DFT results

Crystal & System & Functional & Remark & Quadrupole coupling C_Q of ¹⁷O [MHz] \\
\hline
InGaZnO$_4$ (amorphous, quench rate = 3 K/ps) & O atom (bonded to 1 In, 1 Ga and 1 Zn; to 2 In, 1 Ga and 1 Zn without the defect; 3.70 Å from the defect) at interstitial H (charge -1; as a hydroxyl; nearest metals Ga at 2.4 Å, In at 2.6 Å, Ga at 2.7 Å, Ga at 2.9 Å and Zn at 3.1 Å) & LAK on r2SCAN geometries & such values missed their lab check; a learned potential made the glass; metals trap two of the electrons, and in HSE06 such forms are almost never as stable as charge +1 & -2.90 \\